Computed values

| crystal | space group | system | theory | remark | result |
|---|---|---|---|---|---|
| fourth transition state in the aqueous cleavage of the Si-N bond of Si(NH2)3-N(SiH3)2 (a cluster model of silicon nitride) by water (helped by H3PO4) | - | 3 further explicit waters, etchant at 1 mol/L, associative path; at this point: Si-O forms and H transfer | ωB97M-V/SMD//B3LYP-D4 | - | Wiberg bond index (WBI) for the Si-N bond to the departing group 0.75; intrinsic atomic orbital (IAO) charge on the Si center 1.75 e; leaving N atom charge (IAO) -1.33 e; WBI of the forming Si–O bond 0.04 |
| alpha-Ga$_2$O$_3$ | R$\bar{3}$c, no. 167 | substitutional Fe impurity at the Ga site (FeGa), 1×10^20 uncharged defects per cm³, each with 5 unpaired electrons | r2SCAN + T-matrix and Boltzmann transport | this method missed its lab check; leaves out scattering by the defect's spin or reorientation | average mass-only phonon-defect scattering rate at 1.5 THz 0.0096 ns⁻¹; average mass-only phonon-defect scattering rate at 2 THz 0.033 ns⁻¹; average mass-only phonon-defect scattering rate at 3 THz 0.22 ns⁻¹; average mass-only phonon-defect scattering rate at 4 THz 1.4 ns⁻¹; average mass-only phonon-defect scattering rate at 6 THz 4.2 ns⁻¹; average mass-only phonon-defect scattering rate at 8 THz 6.2 ns⁻¹ |
| an extra Ir atom in fluorosilicate glass (SiOF) with 7% F | - | charge +3, Fermi level at mid-gap, mean over cells' lowest sites | DD-PBE0 on r2SCAN geometries | not checked against measurements; the glass is a bond-switching model | solution energy (atomic Ir reference) 4.23 eV |
| CdI2-type HfS$_2$ | - | P at an interstitial site ($\mathrm{P_{i}}$) | HSE06 | a lower state may be missing; the guest may have taken a host atom's site; this method missed its lab check | (+3/-1) defect level above the top of the valence band 1.50 eV; (+3/-1) defect level below the bottom of the conduction band 0.34 eV |
| gaseous MoCp2(NH2)2⁻ | - | doublet, anion of: diamidobis(cyclopentadienyl)molybdenum | ωB97X-D3(BJ) | a ground state's spin is unsure | highest Hirshfeld spin population on one cyclopentadienyl ligand 0.13; Hirshfeld spin population per amido ligand 0.05 |
| clean cobalt (0001) surface | - | ordered monolayer of the carboxylic acid C13H26O2 (R-COOH → RCOO* + ½ H2, R = dodecyl), 1-molecule cell, 4.76 molecules/nm² | rev-vdW-DF2 | this kind of calculation missed its lab check; such changes were mostly too negative | ΔΦ -1.61 eV |
| zinc-blende Ge$_{0.5}$Si$_{0.5}$ | F$\bar{4}$3m, no. 216 | substitutional Au impurity at the Ge site (AuGe) | DD-RSH-CAM | unreliable, as a larger cell changes the relaxation energy greatly | mean phonon energy ħω for electron capture at q = 0 32 meV |
| substitutional Si_(1−x)Ga_x (Fd-3m, x = 3.12%, [Ga] = 1.5×10²¹ cm⁻³) | - | periodic charge-neutral doping, pristine r2SCAN lattice constants, SOC not included | HSE06 on r2SCAN geometries | not checked against measurements | ratio of doped to pristine band group velocity at the Fermi level, with supercell folding corrected for 1.02; spectral weight of the unfolded band at the Fermi surface 80 %; projection of the band onto Ga atoms at the Fermi surface 10 %; site-projected band weight at the Fermi surface (replaced atom, before doping) 3.1 % |